amorphous InGaZnO4 of low density (5.24 g/cm³), O atom (neighbours Ga at 1.80 Å (which has 4 O), Zn at 1.95 Å (4 O), Ga at 1.95 Å (5 O)), defect-free, quenched sample 2, 1 eV broadening, energy scale calibrated to ZnO's measured peak; r²SCAN with a full core hole (remark: not checked against measurements; a learned potential made the glass); absorption cross-section at the only O K-edge peak: 1.45 Mb